First-principles data

cubic yttrium(III) oxide (Ia-3), Ge diffusing interstitially, path: the lowest for long-range travel, charge 0 / PBEsol (remark: not checked against measurements) / diffusion energy barrier: 0.84 eV
ZB indium(III) phosphide, Li diffusing interstitially, path: the lowest for long-range travel, charge +1 / PBEsol / diffusion energy barrier: 0.57 eV
MoP (P-6m2), Ru migration by the vacancy mechanism, on Mo's site, paired with a vacancy of Mo / optB86b-vdW on r2SCAN geometries (remark: not checked against measurements; a structure wasn't relaxed in its final electronic state; a saddle isn't fully relaxed; activation energies built on it missed their lab check) / barrier to migration parallel to the (001) plane: 3.92 eV / upper bound on the 3D migration barrier: 5.52 eV / highest transition-state energy among the impurity hops, referenced to the ground-state impurity–vacancy complex: 2.54 eV
lone iridium atom adsorbed on the (331) plane of its own fcc crystal (Ir), in a larger cell of 180 sites, ideal cut / r2SCAN (remark: this method missed its lab check; may include the magnetism of the slab's underside; uses lower magnetic states in which it wasn't relaxed) / barrier height for migration along the [-110] direction: 1.07 eV / migration barrier across [-110]: 1.52 eV
diffusion of the Si vacancy along the coincidence interface of B20 CoSi(001) with Ti-terminated TiN(111), matched at 6:15 surface cells, rotated by 0°, TiN strained by 1.5% and -2.4% / PBEsol (remark: the same calculation in r2SCAN missed its lab check; an idealized interface; not relaxed in its magnetic state; the interface was relaxed in a higher electronic state) / migration activation energy E_a,m parallel to [100]: 1.56 eV / migration activation energy E_a,m parallel to [010]: 1.79 eV / lowest-direction migration energy relative to bulk: 0.52 eV / migration barrier in the easiest direction minus the bulk's, plus the segregation energy: -0.53 eV
TiSi2 (Fddd), Au migration by the vacancy mechanism, on Si's site, paired with a vacancy of Si, axes a < b < c / optB86b-vdW on r2SCAN geometries (remark: not checked against measurements; activation energies built on it missed their lab check) / barrier to migration parallel to the (001) plane: 1.15 eV / upper bound on the 3D migration barrier: 1.21 eV / highest transition-state energy among the impurity hops, referenced to the ground-state impurity–vacancy complex: 0.94 eV
Al self-interstitial diffusion along the Σ5(310)[001] symmetric tilt grain boundary of CsCl-type NiAl / RPBE (remark: not checked against measurements) / migration activation energy E_a,m parallel to [001]: 1.04 eV
bcc molybdenum, Mo vacancy hopping, path: a nearest-neighbour hop / RPBE / diffusion energy barrier: 1.24 eV